DFT results

amorphous InGaZnO4 generated with a cooling rate of 270 K/ps, O atom (bonded to 2 In, 1 Ga and 1 Zn at 1.90 to 2.28 Å), quenched sample no. 7, free of defects; LAK on r2SCAN geometries (remark: such values missed their lab check; a learned potential made the glass; the sign means little, as η is near 1); quadrupole coupling C_Q of ¹⁷O: 1.91 MHz